IrNiCuAl3 (space group P4mm); PET-OMat-S (machine-learned potential); stiffness matrix element C44 106.5 GPa; Poisson's ratio ν_H in the Hill approximation 0.294; polycrystalline longitudinal sound velocity 5.581 km/s; transverse sound velocity v_t of the polycrystalline aggregate 3.014 km/s; Debye temperature derived from elastic moduli 425.8 K
Na2MoBr6 (space group R-3), -3% uniaxial strain along [11-20]; r²SCAN+rVV10 (remark: without LO-TO splitting); highest-frequency Γ mode without LO–TO splitting 228 cm^-1
TlIrTe2 (space group P-3m1); LDA+SOC; average volume per atom 26 A^3/atom
Fr2AgAsCl6 (space group Fm-3m), +1.2% biaxial strain in the (001) plane; r²SCAN+rVV10; average volume per atom 29 A^3/atom
AgCuIn4 (space group P4/mmm); DFT (r2SCAN); formation enthalpy -0.1 eV atom⁻¹
SrIr2Zn (space group R-3m); DFT (PBEsol); min. optical phonon freq. at Γ (imag. as negative) 39.44 cm^-1; phonon contribution to the basal-plane electrical resistivity at 300 K 45.31 μΩ-cm; c-axis ρ_e-ph at 300 K 377.7 μΩ-cm; electron-phonon coupling strength λ 0.457; electronic MFP λ_e (T = 300 K) 5.402 nm
NbIrCo2 (space group P4/mmm); HSEsol; min. optical phonon freq. at Γ (imag. as negative) 161.2 cm^-1
2H delafossite YCuO2, +0.8% uniaxial strain along [0001]; DFT (r2SCAN); average transverse strain -0.283 %
NaMoCl6 (space group R-3), +3% uniaxial strain along [0001], other dimensions held; sX-LDA; magnetization M 0.1 μB/atom
CaB2HfO6 (space group R-3c), -3.6% biaxial strain in the (0001) plane, other dimensions held; DFT (PBEsol) (remark: without LO-TO splitting); highest-frequency Γ mode without LO–TO splitting 1301 cm^-1
Mg2Sc2Ni (space group Fmmm); DFT-LDA; electronic density of states near the Fermi level (within about 0.4 eV) 0.740 states/eV per atom
ditantalum silicide (Ta2Si) (space group I4/mcm), +2.4% biaxial strain in the (110) plane; optB88-vdW; min. optical phonon freq. at Γ (imag. as negative) 79.51 cm^-1
NbVW (space group P-3m1); PET-MAD-S 1.6 (machine-learned potential); formation enthalpy 0.0 eV atom⁻¹
V5Si (space group Cmmm); DFT-LDA (remark: doubtful: it includes the strain energy of another functional's geometry); formation enthalpy -0.3 eV atom⁻¹
Rb2RuClBr5 (space group I4mm); DFT (PBEsol); transverse sound velocity v_t of the polycrystalline aggregate 1.234 km/s; Debye temperature derived from elastic moduli 132.4 K
IrNi2Cu (space group P4/mmm); PET-OMat-S (machine-learned potential); average volume per atom 12 A^3/atom